Simulation summary

Task: estimate the r2SCAN result for the (110) surface of Cu3Al [P4/nmm].
Answer: E_vac − E_F 4.67 eV

Q: What does r2SCAN give for a (013) slab of ScNiB₂ [Pnma] (no spin)?
A: The E_vac − E_F is 4.09 eV.

Task: estimate the r2SCAN+rVV10 result for a (211) slab of Rh₂NbIn [Fm-3m].
Answer: E_vac − E_F 4.23 eV

Q: What does r2SCAN give for a (101) slab of ZrTaSi [Pnma]?
A: The E_vac − E_F is 3.86 eV.

Experiment gives Nb (bcc, Im-3m) a work function of 4.36 eV (single crystal, (111) face).
Q: What does r2SCAN give for a (111) slab of A15 Nb?
A: The E_vac − E_F is 3.79 eV.

Q: What does RPBE give for a (401) slab of TlSb [C2/m]?
A: The E_vac − E_F is 3.28 eV.

Task: estimate the PBEsol result for a (10-10) slab of Y₃SiN₂ [P6₃/mmc].
Answer: E_vac − E_F 2.65 eV

Q: What does r2SCAN give for the (211) surface of TiRh2Be [Fm-3m]?
A: The E_vac − E_F is 4.14 eV.

Q: What does r2SCAN give for the (010) surface of LaAu [Cmcm]?
A: The E_vac − E_F is 2.72 eV.

Task: estimate the PBEsol result for a (110) slab of Heusler MgNi₂In (no spin).
Answer: E_vac − E_F 4.32 eV

Task: estimate the r2SCAN result for a (100) slab of Cu₆FeTiSe₈ [P-42m].
Answer: E_vac − E_F 4.97 eV

Task: estimate the r2SCAN result for the (211) surface of A15 Zr3Au [Pm-3n].
Answer: E_vac − E_F 3.62 eV

Q: What does r2SCAN give for a (100) slab of NaPt₄Si₄ [I422]?
A: The E_vac − E_F is 3.73 eV.

Q: What does r2SCAN give for a (201) slab of V₆GaSn [Pm-3]?
A: The E_vac − E_F is 4.02 eV.

Q: What does r2SCAN+D4 give for a (010) slab of Pr₃P₂ [C2/m]?
A: The E_vac − E_F is 2.23 eV.

Task: estimate the r2SCAN+rVV10 result for a (110) slab of Sn₃Te [P4/mmm].
Answer: E_vac − E_F 4.10 eV

Task: estimate the r2SCAN result for a (010) slab of Sc₅Rh₂Al₄ [Pbam].
Answer: E_vac − E_F 3.56 eV

Q: What does r2SCAN+rVV10 give for a (100) slab of ThTcGe₂ [Pnma]?
A: The E_vac − E_F is 3.36 eV.

Task: estimate the r2SCAN result for a (110) slab of Ta₅W₃ [P4/mmm].
Answer: E_vac − E_F 4.85 eV

Task: estimate the r2SCAN+rVV10 result for the (11-3) surface of Sc4ZrO [C2/c].
Answer: E_vac − E_F 3.06 eV

Q: What does PBEsol give for the (210) surface of TiRhSn [F-43m]?
A: The E_vac − E_F is 4.39 eV.

Q: What does r2SCAN give for a (20-21) slab of TmFe₃Si₂ [P6/mmm]?
A: The E_vac − E_F is 3.90 eV.

Q: What does r2SCAN give for a (221) slab of L12 YAl₃?
A: The E_vac − E_F is 3.83 eV.

Q: What does r2SCAN give for a (31-1) slab of Ti₄TaV [C2/m]?
A: The E_vac − E_F is 3.53 eV.